Relaxed structures from a DFT study of the etch step (*O)3SiF + HF(g) + H2O(g) → (*O)2SiF2 + *OH + H2O(g) (HF breaking the Si-O back bond, with H2O as the proton's relay; biaxially strained by +2%) on α-cristobalite SiO2(101) with 4.9 single silanols per nm²

They can include metastable forms, forms that only their symmetry keeps from distorting, and reference structures, such as a clean host or a free molecule. Many lattices were held, and may come from another functional. Learned potentials proposed many of the starting structures, and made any amorphous part.

A slab (1 F, 15 H, 63 O and 32 Si atoms), relaxed in r2SCAN+rVV10 with the first 40 atoms held:
111
Lattice="13.1138 0 0 -2.0934 12.9457 0 0 0 25" pbc="T T F"
H 7.222 2.87 6
H 3.42 6.106 6
H -0.382 9.343 6
H 8.93 12.579 6
H 1.764 0.187 6.474
H 11.076 3.424 6.474
H 7.275 6.66 6.474
H 3.473 9.897 6.474
O 5.978 1.124 7.332
O 2.176 4.361 7.332
O 11.488 7.597 7.332
O 7.686 10.833 7.332
Si 6.721 2.593 7.355
Si 2.919 5.829 7.355
Si -0.883 9.066 7.355
Si 8.429 12.302 7.355
Si 2.299 0.3 7.843
O 9.452 0.528 7.774
Si 11.611 3.537 7.843
O 5.65 3.765 7.774
Si 7.809 6.773 7.843
O 1.848 7.001 7.774
Si 4.007 10.01 7.843
O 11.16 10.237 7.774
O 0 2.872 7.898
O 9.312 6.109 7.898
O 5.51 9.345 7.898
O 1.708 12.581 7.898
Si 5.336 0.017 8.345
O 2.431 1.876 8.29
Si 1.535 3.254 8.345
O 11.743 5.113 8.29
Si 10.847 6.49 8.345
O 7.941 8.349 8.29
Si 7.045 9.726 8.345
O 4.139 11.586 8.29
O 7.962 2.629 8.414
O 4.16 5.865 8.414
O 0.358 9.102 8.414
O 9.67 12.338 8.414
Si 9.29 1.771 8.813
O 10.597 2.731 8.816
Si 5.485 5.005 8.818
O 6.794 5.966 8.817
Si 1.681 8.242 8.816
O 2.993 9.2 8.82
Si 10.992 11.477 8.813
O -0.808 12.433 8.819
O 5.367 0.611 9.845
O 1.573 3.879 9.828
O 10.894 7.123 9.823
O 7.055 10.334 9.84
O 9.135 1.217 10.322
O 5.316 4.437 10.321
O 1.481 7.69 10.32
O 10.774 10.912 10.309
O 9.408 5.488 11.229
Si 4.762 0.382 11.322
O 0.163 2.207 11.269
Si 0.962 3.616 11.296
Si 10.257 6.868 11.278
O 5.613 8.731 11.347
Si 6.468 10.105 11.326
O 1.82 11.949 11.337
O 3.805 1.63 11.686
O -0.03 4.832 11.676
O 9.292 8.103 11.652
O 5.523 11.36 11.712
Si 9.619 1.483 11.843
Si 11.275 11.122 11.83
Si 5.781 4.686 11.853
Si 1.954 7.894 11.854
O 3.45 7.332 12.048
O -0.344 10.537 11.987
O 11.106 0.919 12.1
O 7.281 4.14 12.099
O 9.647 3.054 12.202
O 5.804 6.256 12.211
O -1.779 12.689 12.216
Si 8.842 4.446 12.342
O 1.98 9.456 12.273
O 5.975 0.35 12.395
Si 12.675 1.163 12.364
O 2.169 3.601 12.371
O 11.452 6.806 12.363
Si 4.994 7.644 12.389
O 7.689 10.067 12.381
Si 1.192 10.861 12.361
Si 5.276 12.567 12.75
O 8.581 0.68 12.787
Si 3.526 2.81 12.761
O 4.764 3.851 12.798
Si -0.307 6.013 12.75
O 0.934 7.053 12.789
Si 9.036 9.256 12.762
O 10.273 10.302 12.799
O 9.073 5.098 13.82
O 1.359 11.531 13.836
O -0.204 1.78 13.853
O 5.085 8.196 13.907
H 0.695 1.715 14.2
O 3.206 2.175 14.225
H 9.962 5.004 14.187
O -0.628 5.382 14.215
O 8.776 8.587 14.217
F 5.144 11.981 14.207
H 9.028 7.664 14.333
H 5.949 8.415 14.271
H 3.728 1.417 14.505
H -0.139 4.6 14.487
H 1.37 10.945 14.597

A slab (2 F, 18 H, 64 O and 32 Si atoms), relaxed in r2SCAN+rVV10 with the first 40 atoms held:
116
Lattice="13.1138 0 0 -2.0934 12.9457 0 0 0 25" pbc="T T F"
H 7.222 2.87 6
H 3.42 6.106 6
H -0.382 9.343 6
H 8.93 12.579 6
H 1.764 0.187 6.474
H 11.076 3.424 6.474
H 7.275 6.66 6.474
H 3.473 9.897 6.474
O 5.978 1.124 7.332
O 2.176 4.361 7.332
O 11.488 7.597 7.332
O 7.686 10.833 7.332
Si 6.721 2.593 7.355
Si 2.919 5.829 7.355
Si -0.883 9.066 7.355
Si 8.429 12.302 7.355
Si 2.299 0.3 7.843
O 9.452 0.528 7.774
Si 11.611 3.537 7.843
O 5.65 3.765 7.774
Si 7.809 6.773 7.843
O 1.848 7.001 7.774
Si 4.007 10.01 7.843
O 11.16 10.237 7.774
O 0 2.872 7.898
O 9.312 6.109 7.898
O 5.51 9.345 7.898
O 1.708 12.581 7.898
Si 5.336 0.017 8.345
O 2.431 1.876 8.29
Si 1.535 3.254 8.345
O 11.743 5.113 8.29
Si 10.847 6.49 8.345
O 7.941 8.349 8.29
Si 7.045 9.726 8.345
O 4.139 11.586 8.29
O 7.962 2.629 8.414
O 4.16 5.865 8.414
O 0.358 9.102 8.414
O 9.67 12.338 8.414
Si 9.288 1.772 8.807
O 10.599 2.728 8.819
Si 5.486 5.005 8.818
O 6.795 5.965 8.817
Si 1.681 8.243 8.815
O 2.992 9.202 8.818
Si 10.991 11.476 8.814
O -0.809 12.434 8.819
O 5.379 0.618 9.841
O 1.567 3.865 9.836
O 10.891 7.12 9.825
O 7.051 10.347 9.833
O 9.108 1.216 10.312
O 5.327 4.434 10.322
O 1.493 7.691 10.321
O 10.776 10.907 10.307
O 9.459 5.449 11.239
Si 4.79 0.369 11.322
O 0.208 2.185 11.321
Si 0.992 3.604 11.32
Si 10.278 6.848 11.29
O 5.652 8.713 11.341
Si 6.5 10.093 11.33
O 1.861 11.929 11.319
O 3.825 1.606 11.701
O -0.001 4.811 11.719
O 9.298 8.053 11.701
O 5.55 11.335 11.75
Si 9.625 1.454 11.822
Si 1.996 7.888 11.846
Si 11.301 11.083 11.825
Si 5.813 4.67 11.85
O -0.305 10.518 11.94
O 11.117 0.88 12.013
O 3.49 7.317 12.024
O 7.315 4.113 12.078
O 9.681 3.017 12.225
O 5.84 6.237 12.218
O -1.758 12.65 12.23
Si 12.672 1.107 12.345
Si 8.873 4.414 12.342
O 2.023 9.447 12.274
Si 1.221 10.847 12.34
O 6.005 0.334 12.389
O 2.215 3.597 12.377
O 11.486 6.784 12.362
Si 5.032 7.629 12.383
O 7.737 10.05 12.351
O 8.594 0.681 12.796
Si 3.564 2.795 12.77
O 4.809 3.827 12.801
Si -0.266 6.02 12.767
O 0.986 7.044 12.792
Si 9.06 9.241 12.79
O 10.343 10.228 12.795
Si 5.3 12.549 12.774
O 9.084 5.038 13.835
O 1.359 11.529 13.813
O 12.798 1.698 13.871
O 5.107 8.181 13.901
O 3.252 2.172 14.24
H 9.987 5.028 14.177
O 8.767 8.592 14.247
F 5.143 12.004 14.242
H 0.558 1.653 14.279
O -0.591 5.442 14.254
H 5.962 8.437 14.266
H 9.043 7.682 14.388
H 3.753 1.395 14.505
F 8.425 11.879 14.52
H 1.327 10.953 14.581
H 0.094 4.952 14.715
H 11.24 1.662 14.894
H 8.326 12.763 14.877
H 9.699 1.824 14.951
O 10.437 1.348 15.347

A slab (2 F, 18 H, 64 O and 32 Si atoms), relaxed in r2SCAN+rVV10 with the first 40 atoms held:
116
Lattice="13.1138 0 0 -2.0934 12.9457 0 0 0 25" pbc="T T F"
H 7.222 2.87 6
H 3.42 6.106 6
H -0.382 9.343 6
H 8.93 12.579 6
H 1.764 0.187 6.474
H 11.076 3.424 6.474
H 7.275 6.66 6.474
H 3.473 9.897 6.474
O 5.978 1.124 7.332
O 2.176 4.361 7.332
O 11.488 7.597 7.332
O 7.686 10.833 7.332
Si 6.721 2.593 7.355
Si 2.919 5.829 7.355
Si -0.883 9.066 7.355
Si 8.429 12.302 7.355
Si 2.299 0.3 7.843
O 9.452 0.528 7.774
Si 11.611 3.537 7.843
O 5.65 3.765 7.774
Si 7.809 6.773 7.843
O 1.848 7.001 7.774
Si 4.007 10.01 7.843
O 11.16 10.237 7.774
O 0 2.872 7.898
O 9.312 6.109 7.898
O 5.51 9.345 7.898
O 1.708 12.581 7.898
Si 5.336 0.017 8.345
O 2.431 1.876 8.29
Si 1.535 3.254 8.345
O 11.743 5.113 8.29
Si 10.847 6.49 8.345
O 7.941 8.349 8.29
Si 7.045 9.726 8.345
O 4.139 11.586 8.29
O 7.962 2.629 8.414
O 4.16 5.865 8.414
O 0.358 9.102 8.414
O 9.67 12.338 8.414
Si 9.285 1.769 8.807
O 10.598 2.726 8.814
Si 5.485 5.005 8.814
O 6.792 5.967 8.816
Si 1.681 8.238 8.814
O 2.989 9.204 8.818
Si 10.987 11.476 8.811
O -0.809 12.43 8.82
O 1.584 3.896 9.822
O 10.942 7.152 9.809
O 7.056 10.34 9.844
O 5.358 0.583 9.865
O 9.102 1.21 10.307
O 5.324 4.421 10.311
O 1.522 7.625 10.299
O 10.731 10.917 10.303
O 9.385 5.607 11.202
Si 4.741 0.375 11.345
Si 1.044 3.674 11.32
Si 10.308 6.927 11.268
Si 6.507 10.107 11.343
O 0.3 2.242 11.37
O 5.642 8.74 11.362
O 1.768 11.964 11.365
O 9.399 8.197 11.643
O 3.842 1.665 11.71
O 0.023 4.859 11.708
Si 9.702 1.568 11.759
Si 5.869 4.671 11.816
Si 2.007 7.885 11.821
Si 11.285 11.127 11.804
O 5.614 11.38 11.791
O 11.183 0.933 11.922
O -0.363 10.48 11.895
O 9.847 3.169 11.976
O 7.371 4.11 11.998
O 3.504 7.335 12.063
O 1.994 9.457 12.137
O 5.883 6.246 12.155
O -1.698 12.695 12.169
Si 12.719 1.142 12.323
Si 8.922 4.463 12.252
Si 1.149 10.813 12.336
O 2.287 3.71 12.354
O 11.488 6.804 12.365
Si 5.058 7.618 12.385
O 7.72 10.058 12.403
O 5.922 0.273 12.469
O 8.699 0.93 12.846
Si 3.606 2.871 12.766
O 4.892 3.848 12.813
Si -0.255 6.053 12.767
O 0.994 7.076 12.794
Si 9.088 9.299 12.78
O 10.287 10.386 12.84
Si 4.778 12.026 12.991
F 3.787 10.874 13.494
H 9.095 0.93 13.75
O 9.127 5.012 13.773
O 12.76 1.625 13.892
O 5.208 8.11 13.922
O 1.113 11.306 13.884
O 3.249 2.294 14.247
H 9.972 4.817 14.192
O 8.823 8.605 14.225
H 0.514 1.638 14.313
O -0.559 5.468 14.255
H 6.1 8.172 14.281
H 9.274 7.777 14.416
H 1.932 11.142 14.362
F 5.497 12.301 14.371
H 3.895 1.725 14.673
H 0.171 5.082 14.745
H 11.123 1.23 14.817
O 10.206 1.068 15.102
H 10.225 0.218 15.554

A slab (2 F, 18 H, 64 O and 32 Si atoms), relaxed in r2SCAN+rVV10 with the first 40 atoms held:
116
Lattice="13.1138 0 0 -2.0934 12.9457 0 0 0 25" pbc="T T F"
H 7.222 2.87 6
H 3.42 6.106 6
H -0.382 9.343 6
H 8.93 12.579 6
H 1.764 0.187 6.474
H 11.076 3.424 6.474
H 7.275 6.66 6.474
H 3.473 9.897 6.474
O 5.978 1.124 7.332
O 2.176 4.361 7.332
O 11.488 7.597 7.332
O 7.686 10.833 7.332
Si 6.721 2.593 7.355
Si 2.919 5.829 7.355
Si -0.883 9.066 7.355
Si 8.429 12.302 7.355
Si 2.299 0.3 7.843
O 9.452 0.528 7.774
Si 11.611 3.537 7.843
O 5.65 3.765 7.774
Si 7.809 6.773 7.843
O 1.848 7.001 7.774
Si 4.007 10.01 7.843
O 11.16 10.237 7.774
O 0 2.872 7.898
O 9.312 6.109 7.898
O 5.51 9.345 7.898
O 1.708 12.581 7.898
Si 5.336 0.017 8.345
O 2.431 1.876 8.29
Si 1.535 3.254 8.345
O 11.743 5.113 8.29
Si 10.847 6.49 8.345
O 7.941 8.349 8.29
Si 7.045 9.726 8.345
O 4.139 11.586 8.29
O 7.962 2.629 8.414
O 4.16 5.865 8.414
O 0.358 9.102 8.414
O 9.67 12.338 8.414
Si 9.287 1.773 8.812
O 10.599 2.727 8.817
Si 5.482 5.006 8.809
O 6.795 5.962 8.818
Si 1.681 8.241 8.816
O 2.993 9.201 8.819
Si 10.992 11.477 8.818
O -0.807 12.433 8.819
O 5.367 0.616 9.84
O 1.597 3.857 9.837
O 10.925 7.101 9.83
O 7.057 10.336 9.844
O 9.1 1.239 10.324
O 5.271 4.434 10.301
O 1.494 7.681 10.319
O 10.782 10.929 10.323
Si 4.79 0.352 11.323
O 0.212 2.172 11.298
Si 1.024 3.573 11.316
O 9.528 5.424 11.279
Si 10.338 6.822 11.304
O 5.697 8.663 11.333
Si 6.521 10.052 11.342
O 1.879 11.903 11.331
O 3.813 1.571 11.721
O 0.034 4.784 11.708
O 9.346 8.037 11.671
Si 9.64 1.456 11.834
Si 5.836 4.638 11.801
Si 2.011 7.864 11.842
Si 11.306 11.102 11.845
O 5.549 11.266 11.803
O 7.331 4.043 11.899
O 11.132 0.869 11.978
O 3.514 7.3 11.989
O -0.305 10.524 11.957
O 5.877 6.197 12.21
O 9.671 3.003 12.289
Si 8.849 4.4 12.336
O 2.023 9.421 12.277
O -1.769 12.655 12.29
O 6.034 0.332 12.358
Si 12.678 1.13 12.365
O 2.238 3.542 12.384
O 11.549 6.787 12.375
Si 5.056 7.582 12.367
O 7.758 10.012 12.375
Si 1.231 10.825 12.354
O 8.642 0.61 12.788
Si 3.611 2.787 12.772
O 4.861 3.801 12.783
Si -0.22 5.974 12.77
O 1.023 7.011 12.797
Si 9.098 9.195 12.775
O 10.333 10.243 12.81
Si 5.311 12.536 12.756
O 8.928 5.127 13.782
O 1.382 11.498 13.828
O -0.213 1.69 13.873
O 5.118 8.139 13.886
H 12.637 2.594 14.08
O -0.407 5.238 14.207
O 8.869 8.509 14.228
O 3.553 2.217 14.302
H 8.954 7.547 14.259
H 5.977 8.275 14.298
F 5.115 12.069 14.261
H 2.813 1.645 14.532
H 8.462 4.644 14.498
H 1.379 10.921 14.595
H 12.175 5.671 14.879
H 5.181 1.886 15.078
H 6.379 0.893 15.213
O 6.054 1.756 15.496
H 6.979 2.89 15.482
F 7.594 3.664 15.541

A slab (2 F, 18 H, 64 O and 32 Si atoms), relaxed in r2SCAN+rVV10 with the first 40 atoms held:
116
Lattice="13.1138 0 0 -2.0934 12.9457 0 0 0 25" pbc="T T F"
H 7.222 2.87 6
H 3.42 6.106 6
H -0.382 9.343 6
H 8.93 12.579 6
H 1.764 0.187 6.474
H 11.076 3.424 6.474
H 7.275 6.66 6.474
H 3.473 9.897 6.474
O 5.978 1.124 7.332
O 2.176 4.361 7.332
O 11.488 7.597 7.332
O 7.686 10.833 7.332
Si 6.721 2.593 7.355
Si 2.919 5.829 7.355
Si -0.883 9.066 7.355
Si 8.429 12.302 7.355
Si 2.299 0.3 7.843
O 9.452 0.528 7.774
Si 11.611 3.537 7.843
O 5.65 3.765 7.774
Si 7.809 6.773 7.843
O 1.848 7.001 7.774
Si 4.007 10.01 7.843
O 11.16 10.237 7.774
O 0 2.872 7.898
O 9.312 6.109 7.898
O 5.51 9.345 7.898
O 1.708 12.581 7.898
Si 5.336 0.017 8.345
O 2.431 1.876 8.29
Si 1.535 3.254 8.345
O 11.743 5.113 8.29
Si 10.847 6.49 8.345
O 7.941 8.349 8.29
Si 7.045 9.726 8.345
O 4.139 11.586 8.29
O 7.962 2.629 8.414
O 4.16 5.865 8.414
O 0.358 9.102 8.414
O 9.67 12.338 8.414
Si 9.287 1.773 8.814
O 10.599 2.727 8.817
Si 5.481 5.005 8.81
O 6.794 5.961 8.818
Si 1.682 8.242 8.815
O 2.993 9.202 8.819
Si 10.992 11.477 8.818
O -0.807 12.433 8.82
O 5.371 0.618 9.839
O 1.591 3.859 9.837
O 10.923 7.097 9.833
O 7.062 10.338 9.842
O 9.101 1.238 10.325
O 5.26 4.433 10.301
O 1.5 7.683 10.318
O 10.784 10.927 10.322
Si 4.791 0.352 11.32
O 0.215 2.169 11.303
Si 1.021 3.572 11.317
O 9.53 5.42 11.287
Si 10.343 6.814 11.309
O 5.707 8.652 11.322
Si 6.522 10.047 11.337
O 1.873 11.907 11.321
O 3.815 1.572 11.717
O 0.027 4.779 11.715
O 9.353 8.031 11.68
Si 9.637 1.45 11.838
Si 5.836 4.63 11.798
Si 2.019 7.873 11.838
Si 11.306 11.1 11.844
O 5.542 11.253 11.795
O 7.331 4.04 11.876
O 11.131 0.866 11.981
O 3.519 7.306 11.995
O -0.305 10.52 11.963
O 5.874 6.188 12.212
O 9.669 2.997 12.291
Si 8.843 4.39 12.336
O 2.031 9.43 12.273
Si 1.232 10.831 12.348
O -1.767 12.653 12.289
O 6.031 0.321 12.359
Si 12.677 1.126 12.368
O 2.243 3.55 12.377
O 11.558 6.781 12.376
Si 5.064 7.579 12.362
O 7.757 10.008 12.373
O 8.645 0.589 12.784
Si 3.61 2.787 12.768
O 4.866 3.793 12.788
Si -0.206 5.977 12.772
O 1.026 7.027 12.795
Si 9.098 9.194 12.776
O 10.332 10.243 12.81
Si 5.31 12.523 12.751
O 8.905 5.13 13.78
O 1.39 11.508 13.82
O -0.21 1.679 13.878
O 5.139 8.142 13.88
H 12.606 2.568 14.101
O -0.358 5.241 14.212
O 8.862 8.515 14.233
O 3.53 2.208 14.295
H 8.963 7.555 14.269
H 6.005 8.314 14.264
F 5.108 12.036 14.25
H 2.778 1.642 14.504
H 8.506 4.584 14.483
H 1.357 10.935 14.589
H -0.549 5.771 14.988
H 5.103 1.747 15.079
F 7.806 3.078 15.06
H 6.187 0.635 15.213
H 7.036 2.474 15.228
O 5.961 1.53 15.497

A slab (2 F, 18 H, 64 O and 32 Si atoms), relaxed in r2SCAN+rVV10 with the first 40 atoms held:
116
Lattice="13.1138 0 0 -2.0934 12.9457 0 0 0 25" pbc="T T F"
H 7.222 2.87 6
H 3.42 6.106 6
H -0.382 9.343 6
H 8.93 12.579 6
H 1.764 0.187 6.474
H 11.076 3.424 6.474
H 7.275 6.66 6.474
H 3.473 9.897 6.474
O 5.978 1.124 7.332
O 2.176 4.361 7.332
O 11.488 7.597 7.332
O 7.686 10.833 7.332
Si 6.721 2.593 7.355
Si 2.919 5.829 7.355
Si -0.883 9.066 7.355
Si 8.429 12.302 7.355
Si 2.299 0.3 7.843
O 9.452 0.528 7.774
Si 11.611 3.537 7.843
O 5.65 3.765 7.774
Si 7.809 6.773 7.843
O 1.848 7.001 7.774
Si 4.007 10.01 7.843
O 11.16 10.237 7.774
O 0 2.872 7.898
O 9.312 6.109 7.898
O 5.51 9.345 7.898
O 1.708 12.581 7.898
Si 5.336 0.017 8.345
O 2.431 1.876 8.29
Si 1.535 3.254 8.345
O 11.743 5.113 8.29
Si 10.847 6.49 8.345
O 7.941 8.349 8.29
Si 7.045 9.726 8.345
O 4.139 11.586 8.29
O 7.962 2.629 8.414
O 4.16 5.865 8.414
O 0.358 9.102 8.414
O 9.67 12.338 8.414
Si 9.288 1.771 8.813
O 10.596 2.731 8.817
Si 5.483 5.005 8.805
O 6.793 5.966 8.819
Si 1.681 8.243 8.818
O 2.995 9.198 8.818
Si 10.993 11.479 8.813
O -0.807 12.435 8.817
O 5.378 0.622 9.839
O 1.588 3.873 9.831
O 10.87 7.106 9.833
O 7.067 10.315 9.846
O 9.123 1.217 10.321
O 5.29 4.413 10.291
O 1.494 7.702 10.328
O 10.788 10.929 10.314
Si 4.791 0.378 11.322
O 0.15 2.21 11.25
Si 0.985 3.598 11.303
O 9.425 5.515 11.341
Si 10.286 6.889 11.321
Si 6.504 10.115 11.343
O 1.891 11.922 11.339
O 5.615 8.761 11.413
O 3.805 1.598 11.698
O 0.012 4.825 11.692
O 9.343 8.137 11.703
O 5.565 11.379 11.705
Si 9.637 1.474 11.834
Si 5.791 4.646 11.805
Si -1.783 11.141 11.823
Si 1.976 7.896 11.861
O -0.29 10.554 11.947
O 11.12 0.885 12.047
O 7.282 4.062 12.002
O 3.481 7.325 12.037
O 5.858 6.227 12.144
O 9.68 3.048 12.191
O -1.725 12.71 12.219
Si 12.679 1.161 12.344
Si 8.818 4.403 12.345
O 2.022 9.449 12.302
O 6.013 0.364 12.385
O 2.178 3.524 12.388
O 11.514 6.817 12.364
Si 5.032 7.591 12.363
O 7.724 10.071 12.393
Si 1.235 10.861 12.384
Si 5.305 12.578 12.749
O 8.61 0.688 12.804
Si 3.565 2.779 12.786
O 4.769 3.865 12.773
Si -0.263 6.005 12.77
O 0.983 7.039 12.802
Si 9.096 9.307 12.802
O 10.336 10.34 12.808
O -0.262 1.794 13.834
O 8.837 4.953 13.885
O 5.307 7.933 13.944
O 1.375 11.402 13.902
H 1.317 12.343 14.098
O -0.576 5.376 14.232
F 5.168 11.949 14.191
H 0.575 1.641 14.285
O 3.428 2.112 14.25
H 9.682 5.199 14.28
O 8.968 8.703 14.296
H 4.812 8.645 14.362
H -0.183 4.527 14.453
H 8.088 8.481 14.613
H 7.234 5.29 14.818
H 6.004 6.257 14.847
H 3.924 2.583 14.953
O 6.392 5.477 15.272
H 5.466 4.351 15.615
F 4.852 3.643 15.911

A slab (2 F, 18 H, 64 O and 32 Si atoms), relaxed in r2SCAN+rVV10 with the first 40 atoms held:
116
Lattice="13.1138 0 0 -2.0934 12.9457 0 0 0 25" pbc="T T F"
H 7.222 2.87 6
H 3.42 6.106 6
H -0.382 9.343 6
H 8.93 12.579 6
H 1.764 0.187 6.474
H 11.076 3.424 6.474
H 7.275 6.66 6.474
H 3.473 9.897 6.474
O 5.978 1.124 7.332
O 2.176 4.361 7.332
O 11.488 7.597 7.332
O 7.686 10.833 7.332
Si 6.721 2.593 7.355
Si 2.919 5.829 7.355
Si -0.883 9.066 7.355
Si 8.429 12.302 7.355
Si 2.299 0.3 7.843
O 9.452 0.528 7.774
Si 11.611 3.537 7.843
O 5.65 3.765 7.774
Si 7.809 6.773 7.843
O 1.848 7.001 7.774
Si 4.007 10.01 7.843
O 11.16 10.237 7.774
O 0 2.872 7.898
O 9.312 6.109 7.898
O 5.51 9.345 7.898
O 1.708 12.581 7.898
Si 5.336 0.017 8.345
O 2.431 1.876 8.29
Si 1.535 3.254 8.345
O 11.743 5.113 8.29
Si 10.847 6.49 8.345
O 7.941 8.349 8.29
Si 7.045 9.726 8.345
O 4.139 11.586 8.29
O 7.962 2.629 8.414
O 4.16 5.865 8.414
O 0.358 9.102 8.414
O 9.67 12.338 8.414
Si 9.288 1.769 8.809
O 10.594 2.731 8.818
Si 5.483 5.006 8.813
O 6.795 5.963 8.818
Si 1.682 8.244 8.818
O 2.994 9.2 8.818
Si 10.993 11.478 8.813
O -0.808 12.435 8.818
O 5.39 0.621 9.836
O 1.583 3.871 9.833
O 10.871 7.106 9.833
O 7.069 10.339 9.836
O 9.125 1.195 10.314
O 5.295 4.442 10.313
O 1.491 7.706 10.328
O 10.782 10.926 10.313
Si 4.77 0.407 11.308
O 0.105 2.249 11.262
Si 0.966 3.622 11.303
Si 10.283 6.925 11.323
Si 6.495 10.125 11.327
O 1.846 11.967 11.339
O 9.403 5.562 11.368
O 5.615 8.768 11.363
O 3.815 1.66 11.638
O 0.017 4.871 11.68
O 9.35 8.185 11.682
O 5.56 11.399 11.695
Si 9.627 1.487 11.82
Si 5.774 4.684 11.837
Si -1.801 11.159 11.823
Si 1.979 7.924 11.857
O 7.269 4.097 12.042
O 3.479 7.358 12.038
O -0.311 10.567 11.964
O 11.098 0.899 12.09
O 9.657 3.065 12.144
O 5.834 6.258 12.192
O -1.736 12.735 12.186
Si 8.812 4.428 12.349
O 2.018 9.485 12.275
O 5.985 0.379 12.385
Si 12.668 1.179 12.353
O 2.152 3.531 12.398
O 11.506 6.848 12.368
Si 5.029 7.643 12.38
O 7.709 10.095 12.383
Si 1.217 10.885 12.382
Si 5.279 12.592 12.733
O 8.569 0.739 12.811
Si 3.547 2.794 12.773
O 4.756 3.877 12.796
Si -0.262 6.044 12.765
O 0.98 7.08 12.807
Si 9.081 9.335 12.798
O 10.31 10.383 12.819
O -0.243 1.783 13.85
O 8.9 4.88 13.919
O 5.295 8.101 13.917
O 1.374 11.415 13.902
H 1.272 12.351 14.105
O 3.354 2.082 14.208
O -0.58 5.406 14.223
F 5.161 11.99 14.187
H 0.625 1.673 14.254
H 9.753 5.178 14.261
O 8.948 8.716 14.283
H 4.812 8.852 14.273
H 8.097 1.926 14.491
H -0.103 4.614 14.487
H 8.092 8.358 14.536
H 4.101 2.147 14.845
H 8.079 3.429 14.874
O 7.761 2.55 15.149
H 6.343 2.386 15.521
F 5.412 2.253 15.814

A slab (2 F, 16 H, 63 O and 32 Si atoms), relaxed in r2SCAN+rVV10 with the first 40 atoms held:
113
Lattice="13.1138 0 0 -2.0934 12.9457 0 0 0 25" pbc="T T F"
H 7.222 2.87 6
H 3.42 6.106 6
H -0.382 9.343 6
H 8.93 12.579 6
H 1.764 0.187 6.474
H 11.076 3.424 6.474
H 7.275 6.66 6.474
H 3.473 9.897 6.474
O 5.978 1.124 7.332
O 2.176 4.361 7.332
O 11.488 7.597 7.332
O 7.686 10.833 7.332
Si 6.721 2.593 7.355
Si 2.919 5.829 7.355
Si -0.883 9.066 7.355
Si 8.429 12.302 7.355
Si 2.299 0.3 7.843
O 9.452 0.528 7.774
Si 11.611 3.537 7.843
O 5.65 3.765 7.774
Si 7.809 6.773 7.843
O 1.848 7.001 7.774
Si 4.007 10.01 7.843
O 11.16 10.237 7.774
O 0 2.872 7.898
O 9.312 6.109 7.898
O 5.51 9.345 7.898
O 1.708 12.581 7.898
Si 5.336 0.017 8.345
O 2.431 1.876 8.29
Si 1.535 3.254 8.345
O 11.743 5.113 8.29
Si 10.847 6.49 8.345
O 7.941 8.349 8.29
Si 7.045 9.726 8.345
O 4.139 11.586 8.29
O 7.962 2.629 8.414
O 4.16 5.865 8.414
O 0.358 9.102 8.414
O 9.67 12.338 8.414
Si 9.286 1.768 8.817
O 10.596 2.724 8.818
Si 5.485 5.007 8.813
O 6.793 5.966 8.814
Si 1.681 8.243 8.818
O 2.992 9.203 8.816
Si 10.993 11.478 8.812
O -0.807 12.434 8.816
O 1.569 3.895 9.82
O 10.86 7.141 9.818
O 7.115 10.314 9.835
O 5.376 0.607 9.852
O 9.103 1.186 10.325
O 5.313 4.436 10.31
O 1.496 7.698 10.325
O 10.792 10.926 10.312
H 5.639 12.174 10.834
Si 4.709 0.502 11.322
O 0.02 2.343 11.252
Si 0.895 3.705 11.271
O 9.26 5.697 11.303
Si 10.204 7.012 11.287
Si 6.433 10.173 11.294
O 5.521 8.838 11.384
O 1.813 12.052 11.424
O 5.474 11.474 11.478
O 3.715 1.757 11.562
O -0.046 4.974 11.595
O 9.316 8.315 11.616
Si 9.574 1.611 11.828
Si 5.751 4.724 11.842
Si 11.25 11.234 11.831
Si 1.927 7.957 11.865
O 9.658 3.211 11.968
O 7.237 4.159 12.12
O 3.419 7.404 12.124
O -0.377 10.652 12.062
O -1.814 12.821 12.121
O 11.028 1.003 12.158
O 5.772 6.306 12.152
O 1.944 9.531 12.23
Si 8.795 4.534 12.332
O 5.878 0.613 12.426
Si 12.608 1.266 12.351
O 2.07 3.646 12.382
O 11.408 6.901 12.36
Si 4.984 7.689 12.398
O 7.6 10.14 12.406
Si 1.173 10.939 12.408
Si 3.459 2.885 12.71
Si -0.351 6.101 12.722
O 4.695 3.927 12.774
O 0.884 7.149 12.802
Si 9.006 9.416 12.774
O 10.207 10.502 12.819
O 8.5 0.985 12.856
Si 7.084 0.578 13.47
O -0.22 1.851 13.843
O 9.012 4.994 13.867
O 5.312 8.109 13.935
O 1.372 11.54 13.906
H 0.682 1.758 14.175
O 3.193 2.21 14.164
H 9.909 5.188 14.166
O -0.661 5.401 14.155
O 8.931 8.755 14.245
H 5.03 8.975 14.244
F 5.083 12.137 14.208
H -0.222 4.571 14.365
H 8.152 8.232 14.458
F 6.708 1.618 14.601
H 3.938 1.815 14.626
H 1.01 11.046 14.645
